First-principles data

A nanosheet of NbOBrI (in-plane ε_xx = ε_yy = +3%) was studied in HSE06@PBE, where its theoretical band gap equals 2.0 eV.

Fe5CoPtCu [P4/mmm] was studied in SevenNet-0 (machine-learned potential), where its elastic constant C44 equals 71.76 GPa and its Poisson's ratio (Hill average) equals 0.429.